First-principles data

MnNi2S6 (C2/m) was studied in r2SCAN+rVV10, where its average interlayer distance d equals 5.549 angstrom.

Within r2SCAN meta-GGA, a (10-10)-oriented surface of intermetallic Mg6PtAg2 (P-3m1, trigonal) (t_film = 12.2 Å) (remark: doubtful) is found to have an average DOS within approximately ±0.2 eV of the Fermi level of 0.293 states/eV per atom.

Within HSE06 hybrid DFT, a (101)-oriented surface of intermetallic Zr4AgZn (P4/mmm, tetragonal) (t_film = 9.4 Å) (remark: doubtful: it includes the strain energy of another functional's geometry) is found to have a surface energy per unit area of 1.92 J/m2.

Within MACE-MPA-0 (machine-learned potential), potassium sodium thorium oxide (K2Na2ThO4) (C2/m, monoclinic) is found to have an atomic volume of 19.2 Å³ per atom.

N-site P (site 2 of 5) in aluminum nitride (AlN) (R3m, rhombohedral) (site fraction 1/35) was studied in PBEsol+D4, where its substitution energy E_sub equals 4.23 eV.

Within HSE06 hybrid DFT, a (010)-oriented surface of scandium cobalt sulfide (Sc7Co2S2) (Imm2, orthorhombic) (t_film = 6.8 Å) is found to have an average DOS within approximately ±0.2 eV of the Fermi level of 0.815 states/eV per atom.

Within r2SCAN+rVV10, intermetallic Au2Cu (I4/mmm, tetragonal) is found to have an average DOS within approximately ±0.2 eV of the Fermi level of 0.256 states/eV per atom and a Fermi-surface average of v_F of 11.07 10⁵ m/s.

A (010)-oriented surface of Cd2HgS2Se (Imm2, orthorhombic) (t_film = 4.2 Å) was studied in HSE06 hybrid DFT, where its surface energy per unit area equals 0.23 J/m2.